With DFT-r2SCAN, we obtain for a neutral vacant sulfur site (VS) (site 2 of 2) in rhombohedral ordered MgS<sub>0.5</sub>Se<sub>0.5</sub> in R3m, #160 (supercell of 32 atoms) an average outward breathing displacement of the defect's nearest neighbours of -0.138 Å and a largest displacement magnitude among host-lattice atoms of 0.263 Å.
Calculations on a neutral vacant carbon site (VC) in hexagonal CRuZr<sub>2</sub> in P6<sub>3</sub>/mmc, #194 (supercell of 32 atoms) with DFT-r2SCAN yield an average outward breathing displacement of the defect's nearest neighbours of 0.071 Å and a largest displacement magnitude among host-lattice atoms of 0.072 Å.
Calculations on a neutral gallium antisite on the scandium site (GaSc) in rhombohedral Al<sub>2</sub>GaN<sub>6</sub>Sc<sub>3</sub> in R3, #146 (supercell of 24 atoms) with DFT-r2SCAN yield an average outward breathing displacement of the defect's nearest neighbours of -0.111 Å and a largest displacement magnitude among host-lattice atoms of 0.128 Å.
With DFT-PBEsol, we obtain for a neutral vacant sulfur site (VS) (next to 1 Cd and 3 Zn) in trigonal ordered Mg<sub>0.25</sub>Cd<sub>0.5</sub>Zn<sub>0.25</sub>S in P3m1, #156 (supercell of 32 atoms) an average outward breathing displacement of the defect's nearest neighbours of -0.069 Å and a largest displacement magnitude among host-lattice atoms of 0.833 Å.
With DFT-PBEsol, we obtain for a neutral vacant indium site (VIn) in trigonal ordered In<sub>0.5</sub>Ga<sub>0.5</sub>N in P3m1, #156 (supercell of 36 atoms) an average outward breathing displacement of the defect's nearest neighbours of 0.063 Å and a largest displacement magnitude among host-lattice atoms of 0.234 Å.
With DFT-r2SCAN, we obtain for a neutral vacant carbon site (VC) (site 5 of 6) in monoclinic C<sub>6</sub>Si<sub>5</sub>Sn in Cm, #8 (supercell of 24 atoms) an average outward breathing displacement of the defect's nearest neighbours of 0.063 Å and a largest displacement magnitude among host-lattice atoms of 0.074 Å.
Calculations on a neutral Rb vacancy in Rb3AuO2 in R-3c (24-atom cell) with DFT-PBE yield an average outward breathing displacement of the defect's nearest neighbours of 0.292 Å and a largest displacement magnitude among host-lattice atoms of 0.685 Å.
Calculations on a neutral vacant gallium site (VGa) in trigonal ordered In<sub>0.75</sub>Ga<sub>0.25</sub>Se in P3m1, #156 (supercell of 32 atoms) with PBE+D3(BJ) yield an average outward breathing displacement of the defect's nearest neighbours of -0.526 Å and a largest displacement magnitude among host-lattice atoms of 1.170 Å.
Calculations on a neutral As-on-Ga antisite in GaAl2PAs2 in P3m1 (24-atom cell) with DFT-PBEsol yield an average outward breathing displacement of the defect's nearest neighbours of 0.118 Å and a largest displacement magnitude among host-lattice atoms of 0.118 Å.
Calculations on a neutral vacant indium site (VIn) (site 1 of 2) in Rh2O3(III)-type In<sub>2</sub>O<sub>3</sub> (supercell of 40 atoms) with DFT-r2SCAN yield an average outward breathing displacement of the defect's nearest neighbours of 0.191 Å and a largest displacement magnitude among host-lattice atoms of 0.407 Å.
With DFT-PBEsol, we obtain for a neutral Br vacancy in CaH12O6Br2 in P321 (42-atom cell) an average outward breathing displacement of the defect's nearest neighbours of 0.061 Å and a largest displacement magnitude among host-lattice atoms of 0.368 Å.
Calculations on a neutral N vacancy (next to 5 Hf and 1 Zr) in Hf3ZrC2N2 in Pm (32-atom cell) with DFT-PBEsol yield an average outward breathing displacement of the defect's nearest neighbours of 0.062 Å and a largest displacement magnitude among host-lattice atoms of 0.069 Å.
Calculations on a neutral boron antisite on the phosphorus site (BP) (3-fold site) in trigonal BInP<sub>2</sub> in P3m1, #156 (supercell of 36 atoms) with DFT-r2SCAN yield an average outward breathing displacement of the defect's nearest neighbours of -0.249 Å and a largest displacement magnitude among host-lattice atoms of 0.341 Å.
Calculations on a neutral vacant gallium site (VGa) in zinc-blende GaN in F-43m, #216 (supercell of 32 atoms) with DFT (LDA) yield an average outward breathing displacement of the defect's nearest neighbours of 0.176 Å and a largest displacement magnitude among host-lattice atoms of 0.176 Å.
With DFT-PBE, we obtain for a neutral antimony antisite on the arsenic site (SbAs) (site 1 of 2) in monoclinic ordered GaP<sub>0.25</sub>As<sub>0.5</sub>Sb<sub>0.25</sub> in Pm, #6 (32-atom supercell, -2.4% in-plane biaxial strain, (001)-oriented in the ordered crystal's frame) an average outward breathing displacement of the defect's nearest neighbours of 0.133 Å and a largest displacement magnitude among host-lattice atoms of 0.151 Å.